{"formula": "hydroxylated (101) surface of α-cristobalite SiO2 with 4.9 single silanol groups nm⁻²", "case": "etch step (*CH2)(*O)2SiF + CH3F(g) → (*O)2SiF2 + *CH2(CH3) (CH3F breaking the Si-C back bond; CH2 in place of one of the site's O neighbours), lateral cell area of 1.63 nm²", "xc": "r2SCAN+rVV10", "Si-F distance at the transition state (a bond that the reaction forms) [Å]": 1.82, "C-C distance at the transition state (a bond that the reaction forms) [Å]": 2.75, "F-C distance at the transition state (a bond that the reaction breaks) [Å]": 2.15, "Si-C distance at the transition state (a bond that the reaction breaks) [Å]": 1.89, "lower bound on the transition state's imaginary frequency [cm-1]": 478}
{"formula": "Ru(0001)-(2×2) with 0.25 ML of O in hcp sites", "case": "surface Ru atom (bonded to 9 Ru, and to F of the adsorbate; 1.2 Å below the adsorbate-free surface's top heavy atom) beside intact adsorbed TaF5, coverage = 0.99/nm2", "xc": "RPBE ΔSCF on r2SCAN+rVV10 geometries", "remark": "its lab check passed, but had no case like this", "core-level Ru 3d5/2 binding energy (from the Fermi level, calibrated to one measured line) [eV]": 279.71, "core-level Ru 3d5/2 binding-energy shift (relative to the substrate's own line) [eV]": -0.29}
{"formula": "amorphous InGaZnO4 of low density (5.24 g/cm³)", "case": "O atom (bonded to 1 In, 1 Ga and 1 Zn; 2.97 Å from the defect) at an O vacancy holding two H (charge 0; as two H on metals; the missing O was bonded to 2 In and 2 Zn; nearest metals Zn at 2.1 Å, In at 2.2 Å, Zn at 2.6 Å, In at 3.2 Å and Ga at 3.4 Å)", "xc": "r2SCAN meta-GGA", "remark": "such values missed their lab check; a learned potential made the glass; includes a lasting rearrangement of the glass", "quadrupole coupling C_Q of ¹⁷O [MHz]": 5.74, "field-gradient asymmetry η": 0.12}
{"formula": "polar orthorhombic (Pca21) HfO2 with Ba on 3.12% of the cation sites and compensating vacancies on 1.56% of the O sites", "case": "biaxially strained (-2%) (001) film, single Hf31BaO63 SQS, coherent polarization reversal, O-crossing path through Pbcm (cation planes traversed)", "xc": "HSE06 on r2SCAN+rVV10 geometries", "calculated band gap (at the transition state) [eV]": 5.18}
{"formula": "amorphous HfO2 with 6.7 F per nm²", "case": "surface Hf atom (bonded to 5 O and F, and to N of the adsorbate; 3.3 Å below the adsorbate-free surface's top heavy atom) beside intact adsorbed SiMe3(NMe2), coverage 0.84 per nm²", "xc": "r2SCAN on r2SCAN+rVV10 geometries", "remark": "one small patch, and a learned potential made the glass; the surface is metastable, as it has a lower form", "Bader charge of Hf (ground state) [e]": 2.64, "Bader charge of Hf (with the core hole, counting its charge) [e]": 2.77}
{"formula": "otherwise clean Si(001)-2×1", "case": "reaction AsH2* → AsH* + H* (decomposition of an adsorbed fragment; the group's H moves to a surface Si atom that is bonded to its site, and its As atom bonds to a surface Si atom that is bonded to its site) at neighbouring atoms of two dimers in one row (Si-AsH2 and Si-H), 2.36 nm² cell", "xc": "RPBE//r2SCAN+rVV10", "remark": "not checked against measurements; the reference surface isn't in its lowest form", "reaction energy (to the product, at the best site found) [eV]": -1.30}
{"formula": "surface reaction cyclo[CCHCHCHCH](ads) → cyclo[CCCHCHCH](ads) + H(ads) on RhAl(110) with mixed Al/Rh termination", "xc": "harmonic transition-state theory on optB88-vdW//rev-vdW-DF2", "remark": "the same calculation in rev-vdW-DF2 missed its lab check on barriers", "log10 of the forward rate constant in s⁻¹ (200 °C)": 7.5, "log10 of the forward rate constant in s⁻¹ (300 °C)": 8.5, "log10 of the forward rate constant in s⁻¹ (400 °C)": 9.3, "log10 of the backward rate constant in s⁻¹ (300 °C, per site at unit coverages)": 6.1}
{"formula": "amorphous 10:1:1 indium-gallium-zinc oxide", "case": "Ga atom (neighbours O at 1.81, 1.85, 1.85 and 1.92 Å; nearest metal Zn at 2.75 Å; 3.08 Å from the defect) at interstitial H (charge 0; as H on metal; nearest metals Zn at 1.8 Å, In at 2.4 Å, Ga at 2.7 Å, In at 3.0 Å and Ga at 3.1 Å)", "xc": "r2SCAN meta-GGA", "remark": "a learned potential made the glass; this method's Ga and In couplings were 30 to 70% too small in two measured radicals; the isotropic part lacks core polarization; this form is never the stable one in HSE06", "isotropic ⁶⁹Ga hyperfine coupling [MHz]": -34.5, "principal ⁶⁹Ga hyperfine value (smallest in size) [MHz]": -33.0, "principal ⁶⁹Ga hyperfine value (middle in size) [MHz]": -34.9, "principal ⁶⁹Ga hyperfine value (largest in size) [MHz]": -35.5}
{"formula": "otherwise clean GaN(10-10)", "case": "reaction SiH3* + H* → SiH2* + H2(g) (elimination from an adsorbed fragment; the group's H leaves with the other site's H) at two bonded surface atoms (Ga-H and N-SiH3), 1.32 nm² cell", "xc": "HSE06-D3(BJ)//r2SCAN+rVV10", "remark": "not checked against measurements", "activation barrier [eV]": 2.14, "reverse barrier (from the adsorbed products) [eV]": 0.07, "overall barrier (largest rise from any state to a later one, desorption included) [eV]": 2.36}
{"formula": "amorphous Si2N2O surface model with NH2, OH and NH groups at respective areal densities of 1.7, 3.4 and 3.4 nm⁻²", "case": "reaction PH2(tBu) → C4H10P* + H* (by P-H scission, with the H going to the surface's N or O, opening one of the surface's Si-N bonds; PH2(tBu) = (tert-butyl)phosphine), 1.18 nm² surface unit cell, gas-phase pressure of 10 Pa", "xc": "transition-state theory on HSE06-D3(BJ)//r2SCAN+rVV10", "remark": "r2SCAN+rVV10 missed its lab check on sticking probabilities; its edge-sharing tetrahedra may be unusually reactive; one patch of a glass that a learned potential made; the slab has a lower form", "Arrhenius activation energy of the reaction from the adsorbed state (250 °C) [eV]": 1.72, "log10 of the rate constant of the reaction from the adsorbed state in s⁻¹ (250 °C)": -5.1, "log10 of the reverse rate constant in s⁻¹ (250 °C)": -2.9, "log10 of the forward rate per site in s⁻¹, ignoring the reverse reaction (250 °C)": -11.8}
{"formula": "OH-terminated amorphous Ta2O5 (4.7 OH nm⁻²)", "case": "reaction O-H* + HfCpCl3 → O-Hf(C5H5)Cl2* + HCl (HfCpCl3 = trichloro(cyclopentadienyl)hafnium), lateral cell area: 1.27 nm²", "xc": "optB88-vdW//r2SCAN+rVV10", "remark": "r2SCAN+rVV10 missed its lab check on barriers; one patch of a glass that a learned potential made; other bonds change too; the slab has a lower form", "transition-state energy (relative to the separated reactants) [eV]": -1.14}
{"formula": "clean Cu(111)", "case": "ordered monolayer of the sulfonic acid C6H6O3S (R-SO3H → RSO3* + ½ H2, R = phenyl), coverage 4.55 molecules nm⁻², 2 per surface cell", "xc": "BEEF-vdW on rev-vdW-DF2 geometries", "remark": "this kind of calculation missed its lab check; such changes were mostly too negative", "change in work function on coating [eV]": -2.06}
{"formula": "gas-phase ion-pair process e⁻ + Al(SH)3 → Al(SH)2⁺ + SH⁻ + e⁻", "xc": "ωB97M-V//ωB97X-D3(BJ)", "remark": "not checked against measurements", "thermochemical threshold energy at 0 K [eV]": 8.79}
{"formula": "OH-terminated a-WO3 (4.1 OH/nm²) as a model for tungsten native oxide", "case": "reaction O-H* + Hf(MeCp)2Me2 → O-Hf(MeCp)2Me* + CH4 (Hf(MeCp)2Me2 = dimethylbis(methylcyclopentadienyl)hafnium), lateral cell area: 1.46 nm²", "xc": "r2SCAN+rVV10", "remark": "one patch of a glass that a learned potential made", "length of the new Hf-O bond in the product [Å]": 2.08}